* Zr2Br5Cl [Amm2]: HISS calculated E_g 1.29 eV
* C3H5N9 [P-1, No. 2], -3% biaxial strain in the (001) plane: GW (G0W0 from HSE06) calculated minimum vertical band gap 6.885 eV
* Be1 Cd1 Ge2 P4 [I-4, No. 82]: GLLB-SC electron band mass 0.28 mₑ
* C18H12Br4 [P-1, No. 2]: BEEF-vdW cell volume per atom 14.5 Å³ per atom
* Br6 Pt1 Sr1 [R-3, No. 148]: PBEsol electron band mass 1.66 mₑ
* N2 O1 Ta1 Y1 [P3221, No. 154]: LDA (remark: doubtful: it includes the strain energy of another functional's geometry) total energy with respect to the Fmmm structure 0.800 meV/atom
* Co1 Mo1 Pt2 [Cmcm, No. 63]: PBEsol ρ 16.42 g/cm3, average distance from each atom to its closest neighbor 2.630 Å, a 5.338 Å, unit cell dimension b 9.443 Å, c-axis lattice parameter 4.375 Å, average nearest-neighbor distance at the 12-coordinate Pt site 2.700 Å
* Be3 Cd5 Se6 Te2 [R3m, No. 160]: PET-MAD-S 1.6 (machine-learned potential) cell volume per atom 25.8 Å³ per atom